Calculated properties

## a-InGaZnO (In:Ga:Zn = 5:1:3), O atom (bonded to 2 In and 2 Zn; 3.56 Å from the defect) at an O vacancy (charge 0; the missing O was bonded to 3 In and 1 Zn; nearest metals Zn at 1.7 Å, In at 2.0 Å, In at 2.2 Å, In at 2.8 Å and Zn at 3.0 Å)
HSE06 on r2SCAN geometries results
remark: such values missed their lab check; a learned potential made the glass; it may ionize in a larger cell
quadrupole coupling C_Q of ¹⁷O: 2.47 MHz

## IrAl (Pm-3m), Ni migration by the vacancy mechanism, on Ir's site, paired with a vacancy of Ir
optB86b-vdW on r2SCAN geometries results
remark: not checked against measurements; may not be converged with the cell's size
solute-vacancy binding energy (positive if they attract): -0.14 eV

## polar orthorhombic (Pca21) HfO2 with Mg on 3.12% of the cation sites and Ta on 6.25% of the cation sites, stress-free, one quasi-random Hf29Ta2MgO64 cell, lowest unconstrained path found for polarization reversal in 32 formula units
DFT (r2SCAN) results
remark: not checked against measurements
switching barrier: 60.4 meV per formula unit

## gaseous TeH(NMe2), name: (dimethylamido)hydridotellurium
binary-encounter-Bethe (BEB) theory on G0W0 levels//ωB97X-D3(BJ) results
remark: this method missed its lab check
peak total electron-impact ionization cross section: 14.5 Å²